DFT results

majindeite (Mg<sub>2</sub>Mo<sub>3</sub>O<sub>8</sub>), Sn on the Mg site (SnMg) (6-fold site), 1 in 4 / PBEsol (remark: doubtful: a label or description may not fit the structure that was computed) / mean density of states in a window of roughly ±0.4 eV centred on E<sub>F</sub>: 0.197 states/eV per atom
Y2Au2Pb (P42/mnm), Ag substituting for Pb, 1 in 8 / HSE06 / mean density of states in a window of roughly ±0.4 eV centred on E<sub>F</sub>: 0.421 states/eV per atom
La3FeGa3Ge2 (P31m), neutral H interstitial, 27-atom cell / HSE06 / mean density of states in a window of roughly ±0.4 eV centred on E<sub>F</sub>: 0.286 states/eV per atom / spin polarization around the Fermi energy: 19.53 % / total spin moment per cell: 6.474 μ_B / maximum spin magnetic moment on a single atom: 2.683 μ_B
PdNb2Se6 (C2/m), neutral Pd-on-Se antisite (site 1 of 3), 45-atom cell / TM / mean density of states in a window of roughly ±0.4 eV centred on E<sub>F</sub>: 0.248 states/eV per atom
YMnNi<sub>4</sub> (F-43m, cubic) / vdW-DF-cx / mean density of states in a window of roughly ±0.4 eV centred on E<sub>F</sub>: 0.865 states/eV per atom / spin polarization around the Fermi energy: -34.24 % / maximum spin magnetic moment on a single atom: 3.817 μ_B
ZrRhCuSi2 (I-4m2), Zn substituting for Cu, 1 in 5 / LDA / mean density of states in a window of roughly ±0.4 eV centred on E<sub>F</sub>: 0.425 states/eV per atom
TaNi<sub>3</sub> (Pm-3n, cubic), Cu on the Ni site (CuNi), 1 in 24 / HSE06 / mean density of states in a window of roughly ±0.4 eV centred on E<sub>F</sub>: 0.489 states/eV per atom
Ti2NbIn (Fm-3m), Zr substituting for Ti, 1 in 16 / r²SCAN+rVV10 / mean density of states in a window of roughly ±0.4 eV centred on E<sub>F</sub>: 0.909 states/eV per atom